First-principles data

Bi1 In3 Te4 (I4/mmm), neutral vacancy on the indium sublattice (V_In) (site 2 of 2), 32-atom cell by r2SCAN → mean density of states in a window of roughly ±0.4 eV centred on E_F 0.396 states/eV per atom
MgLa2Co2 (P4/mbm), (100) surface, 10.9 Å film by rVV10 (remark: doubtful: it includes the strain energy of another functional's geometry) → surface energy 1.06 J/m²
Ge2 Ni2 Yb1 (I4/mmm), (100)-oriented surface, 4.0 Å film by PBEsol (remark: doubtful) → mean density of states in a window of roughly ±0.2 eV centred on E_F 1.398 states/eV per atom
1T-SiTe2 (P-3m1), Br substituting for Te, 1 in 18 by optPBE-vdW → substitution energy E_sub -1.22 eV
Al2 Pt4 Sc1 Y1 (P-6m2), neutral aluminum-on-yttrium antisite (Al_Y), 32-atom cell by r2SCAN → mean density of states in a window of roughly ±0.4 eV centred on E_F 0.435 states/eV per atom
Ge2 Mg2 Sr1 Zn2 (R-3m), lithium-on-zinc substitution (Li_Zn), 1 in 8 by r2SCAN (remark: doubtful) → mean density of states in a window of roughly ±0.4 eV centred on E_F 0.201 states/eV per atom
Cd8 S3 Se3 Te2 (Pm), neutral selenium-on-sulfur antisite (Se_S) (site 2 of 2), 32-atom cell by HSE06 → mean radial displacement of the defect's first coordination shell (positive outward) 0.087 Å, largest host-atom relaxation distance 0.095 Å
Al1 Ga2 In3 Sb6 (P-4m2), tin-on-gallium substitution (Sn_Ga), 1 in 4 by r2SCAN (remark: doubtful) → substitution energy E_sub 0.88 eV
S4 V1 Zr1 (Pc) by r2SCAN → mean density of states in a window of roughly ±0.4 eV centred on E_F 0.211 states/eV per atom, spin polarization P close to the Fermi level 85.23 %, largest local spin magnetic moment μ_spin 1.318 μ_B
C1 N4 Nb1 Zr4 (R-3m), neutral niobium-on-zirconium antisite (Nb_Zr) (next to 3 C and 3 N), 30-atom cell by HSE12 → mean density of states in a window of roughly ±0.4 eV centred on E_F 0.257 states/eV per atom
Al4 As3 Sb1 (Cm), indium-on-aluminum substitution (In_Al) (site 3 of 6), 1 in 24 by r2SCAN → substitution energy E_sub 0.29 eV
Mo5Ge3 (C2/c), Zn substituting for Ge (next to 10 Mo), 1 in 12 by r²SCAN+SOC → mean density of states in a window of roughly ±0.4 eV centred on E_F 0.574 states/eV per atom
Co7 Nb5 Ta1 (R3m), tin-on-niobium substitution (Sn_Nb) (site 5 of 5), 20% Sn by TASK (remark: doubtful: the cells may be in different spin or electronic states, so their differences needn't come from the stated change) → mean density of states in a window of roughly ±0.4 eV centred on E_F 0.974 states/eV per atom, total spin magnetic moment of the cell 11.99 μ_B
Al4 Ir3 Pt1 (P4/mmm), (110)-oriented surface, 4.1 Å film by HISS (remark: doubtful: it includes the strain energy of another functional's geometry) → surface energy 2.52 J/m²
La5YSb6 (C2/m), neutral Cu interstitial, 36-atom cell, from the pure elements by PBEsol → formation enthalpy -0.07 eV
Mn2CoSn (F-43m), (110) surface, 8.4 Å film by SevenNet-l3i5 (machine-learned potential) → surface energy 0.95 J/m²
HfTi5V2N4 (Pm), neutral N interstitial, 36-atom cell by BLYP → mean density of states in a window of roughly ±0.4 eV centred on E_F 0.587 states/eV per atom
Ti2VC3 (I4/mmm) by HISS → mean density of states in a window of roughly ±0.4 eV centred on E_F 0.242 states/eV per atom
LiTiTe2 (P-3m1), (10-10) surface, 10.1 Å film by BEEF-vdW → magnetic moment 0.25 μB per atom
Si2 Ta2 Zr1 (P4/mbm), tungsten-on-zirconium substitution (W_Zr), 1 in 6 by PBEsol → mean density of states in a window of roughly ±0.4 eV centred on E_F 0.427 states/eV per atom
Cd3 Mg1 Te5 Zn1 (R3m), (11-20)-oriented surface, 4.5 Å film by r2SCAN → average nearest-neighbor distance ⟨d_NN⟩ 2.698 Å, slab thickness between the outermost nuclei 2.894 Å, shortest interatomic distance d_min 2.569 Å
MgY2 (P4/mmm), (110) surface, 5.2 Å film by WC → E_vac − E_F 2.48 eV
MnFePdNi (P3m1), Pt substituting for Ni, 11.1% Pt by r2SCAN → mean density of states in a window of roughly ±0.4 eV centred on E_F 0.618 states/eV per atom, spin polarization P close to the Fermi level -35.81 %, largest local spin magnetic moment μ_spin 3.383 μ_B
3R-CuAlO2 by AM05 → calculated widest DOS gap near the Fermi level E_F 1.961 eV, calculated gap between the highest occupied and lowest unoccupied levels 1.961 eV